Zr2RuHg (P4/mmm), on the lattice of Zr2RuZn by r2SCAN → lowest optical phonon at the zone centre (negative if imaginary) 99.63 cm⁻¹
hexagonal ordered Hf2In0.5Al0.5 (#187) by LDA → lowest optical phonon at the zone centre (negative if imaginary) 57.11 cm⁻¹
monoclinic ordered Sc0.25Ga0.25Al0.5N (#10) by r2SCAN → lowest optical phonon at the zone centre (negative if imaginary) 157.4 cm⁻¹, mean lattice thermal conductivity at 300 K 12.75 W/(m K), mean lattice thermal conductivity at 300 K with a single isotope of each element 12.79 W/(m K)
Pd3In (Pm-3m), +1.6% uniaxial strain along [110] by PBEsol → lowest optical phonon at the zone centre (negative if imaginary) 117.2 cm⁻¹
tetragonal AgCd2AlSe4 (#121) by LDA → lowest optical phonon at the zone centre (negative if imaginary) 35.53 cm⁻¹
orthorhombic TiMoGe2Si2 (#38), -1% uniaxial strain along [001] by r2SCAN → lowest optical phonon at the zone centre (negative if imaginary) 137.0 cm⁻¹
hexagonal phosphorus trichloride (#173), at 1.5 GPa by LDA → lowest optical phonon at the zone centre (negative if imaginary) 75.09 cm⁻¹
trigonal Cd2ZnTe3 (#156), +1% biaxial strain in the (0001) plane by HSE06 → lowest optical phonon at the zone centre (negative if imaginary) 29.53 cm⁻¹